First-principles data

formula & space group & theory & calculated smallest direct gap [eV] \\
\hline
B$_2$Cl$_3$I$_3$ & No. 6 & GW (G₀W₀@HSE06) & 6.415 \\